Simulation summary

Task: estimate the r2SCAN+rVV10 result for Sb-doped tetragonal (P42/nmc) Hf₀.₅Zr₀.₅O₂ with Sb on 12.5% of cation sites and compensating vacancies on 3.12% of O sites (unstressed, disorder represented by a single Hf₁₄Zr₁₄Sb₄O₆₂ quasirandom cell) (remark: not checked against measurements; the tetragonal cell is distorted, and is tetragonal only on average).
Answer: mean electronic dielectric constant 5.10

Q: What does r2SCAN+rVV10 give for Ce-substituted perovskite SrTiO₃ (1 Ce on Ti sites per 8 formula units) (stress-free, space group R3) (remark: not checked against measurements)?
A: The mean strontium–ligand distance is 2.697 angstrom, the minimum bond length around Sr is 2.502 angstrom, the ECoN(Sr) is 9.7, the max. Sr displacement from ideal site is 0.22 angstrom, the mean titanium–ligand distance is 1.937 angstrom and the minimum bond length around Ti is 1.847 angstrom.

Task: estimate the LAK on r2SCAN geometries result for an O atom (bonded to 4 In; 3.42 Å from the defect) at an O vacancy (charge +2; the missing O was bonded to 3 In and 1 Zn; nearest metals In at 2.4 Å, In at 2.6 Å, Zn at 2.6 Å, In at 2.7 Å and In at 3.3 Å) in a-InGaZnO (In:Ga:Zn = 4:1:1) (remark: such values missed their lab check; a learned potential made the glass).
Answer: nuclear quadrupole coupling constant C_Q of ¹⁷O 1.76 MHz

Q: What does ωB97M-V//r2SCAN+rVV10 give for AlEt3 adsorbed on hydroxylated anatase TiO2(001), with 4.7 terminal OH per nm² (0.78 intact molecules per nm²) (remark: not checked against measurements; the real surface's reconstruction is left out; counts from the monomer, though the vapour can be largely dimers)?
A: The adsorption energy (negative if bound) is -1.48 eV.

Task: estimate the HSE06 ΔSCF on r2SCAN+rVV10 geometries result for a Si atom (bonded to 3 C and Cl) of intact adsorbed SiMe3Cl on bare amorphous InGaZnO₄ substrate (coverage = 0.86/nm2) (remark: its lab check passed, but had no case like this; one small patch, and a learned potential made the glass; at best metastable, as a reacted form is lower).
Answer: Si 2p3/2 core ionization energy (relative to the vacuum level of the surface with no adsorbate, calibrated using one experimental peak) 107.57 eV

Q: What does DFT-r2SCAN give for an O atom (of a hydroxyl; neighbours Zn at 2.04 Å (which has 4 O), Zn at 2.06 Å (3 O), Zn at 2.10 Å (5 O); H at 0.970 Å; 0.97 Å from the defect) at interstitial H (charge -1; as a hydroxyl; nearest metals Zn at 2.5 Å, Zn at 2.5 Å, Zn at 2.6 Å, Zn at 2.6 Å and In at 2.7 Å) in In-Zn-O in the amorphous phase (In:Zn at. ratio 1:2) (remark: not checked against measurements; a learned potential made the glass; it may ionize in a larger cell; metals trap two of the electrons, and in HSE06 such forms are almost never as stable as charge +1; without the cell's charged background, about 0.2 eV higher per unit of positive charge; with the core hole its sign may differ)?
A: The initial-state chemical shift of the O 1s binding energy from its mean in the defect-free film is 0.69 eV and the initial-state oxygen 1s core-electron binding energy minus that of the same atom without the defect is 0.49 eV.

Task: estimate the harmonic transition-state theory on r2SCAN+rVV10//rev-vdW-DF2 result for Al(CH₃)₂F(ads) → Al(CH₃)₂(ads) + F(ads) on the Ru(0001) surface (remark: the same calculation in rev-vdW-DF2 missed its lab check on barriers; only an estimate, as no saddle converged; a reactant or product has no intact minimum).
Answer: lg(k_rev/s⁻¹) at 300 °C, site-normalised, unit coverages 12.0

Q: What does DFT-r2SCAN give for a Zn atom (bonded to 4 O; 3.29 Å from the defect) at an O vacancy holding two H (charge 0; as two H on metals; the missing O was bonded to 2 In and 2 Zn; nearest metals Zn at 2.1 Å, Zn at 2.2 Å, In at 2.2 Å, In at 2.5 Å and Zn at 3.5 Å) in a-InGaZnO (In:Ga:Zn = 1:1:2) (remark: such values missed their lab check; a learned potential made the glass; the sign means little, as η is near 1)?
A: The QCC C_Q for Zn-67 is -31.3 MHz and the quadrupolar asymmetry parameter η_Q is 0.97.

Task: estimate the DFT-r2SCAN result for an interstitial K atom in hydrogenated amorphous carbon (a-C:H) containing 36 at.% H (q = 0 e, averaged over the simulation cells) (remark: not checked against measurements; the glass is a bond-switching model; charge or spin leaves the guest in some cells; an electronic state is unsure).
Answer: barrier to diffuse 10 Å from its lowest-energy site 1.54 eV

Q: What does LAK on r2SCAN geometries give for Ti-substituted InGaZnO₄ (R3m, 11.1% of the Ga sublattice, 1.4×10²¹ cm⁻³) (host crystal with unmixed Ga and Zn layers at its undoped r2SCAN lattice constants, regularly spaced neutral dopants, without spin-orbit effects) (remark: the same calculation in HSE06 missed its lab check)?
A: The E_F − E_VBM is 3.327 eV and the doping-induced increase in optical bandgap is 1.359 eV.

Task: estimate the r2SCAN on r2SCAN+rVV10 geometries result for a Cl atom (bonded to Si; accepting an H bond from O; one of 2 alike) of intact adsorbed Si(nPr)Cl3 on a-Al₂O₃ functionalized with OH at 7.2 groups/nm² (coverage = 0.90/nm2) (remark: one small patch, and a learned potential made the glass; the surface is metastable, as it has a lower form; at best metastable, as a reacted form is lower; a bond of the surface opens).
Answer: initial-state Bader charge of Cl (no core hole) -0.76 e, atoms-in-molecules (AIM) charge on Cl with the core vacancy present and its charge counted -0.02 e and adsorbate Bader electron gain in the core-hole state (overstates charge transfer) 0.12

Task: estimate the ωB97X-D3(BJ) result for the transition state of the gas-phase addition RuOF4 + H2O → Ru(OH)2F4 (triplet path) (remark: spin-contaminated).
Answer: unsigned imaginary frequency ν_i 1128 cm^-1, Hirshfeld charge of the first reactant fragment -0.05 e and summed atomic spin populations Σρ_spin of the reactant 1 fragment 1.96